First-principles data

formula & space group & case & theory & remark & ⁶⁹Ga isotropic hyperfine coupling [MHz] & anisotropic part (A∥ − a$_{iso}$)/2 of the ⁶⁹Ga hyperfine interaction [MHz] \\
\hline
beta-Ga$_2$O$_3$ & - & Be$_\text{Ga}$-Li$_\text{Ga}$ associate, charge 0, spin 1/2, on the Ga site with 4 O at a mean 1.84 Å and the Ga site with 4 O at a mean 1.84 Å, about C1 symmetry, nucleus: Ga with 6 O at 1.94 to 2.08 Å, 1.96 Å from the atom with the most spin & DFT-HSE06 & the isotropic part lacks core polarization & -59.8 & 0.51 \\
wurtzite GaN & #186 & Cd$_\text{Ga}$-Li$_\text{i}$ associate, charge +1, spin 1/2, about Cs symmetry, nucleus: Ga with 4 N at 1.94 Å, 1.94 Å from the atom with the most spin, mean of 2 alike & DD-PBE0 on HSE06 geometries & the isotropic part lacks core polarization & -86.9 & 2.36 \\